tetragonal Hf2FeNiBi2 (I-42d), absolute temperature 300 K by r2SCAN → lattice thermal conductivity (a) 16 W/(m K), lattice thermal conductivity (b) 16 W/(m K), lattice thermal conductivity (c) 16 W/(m K)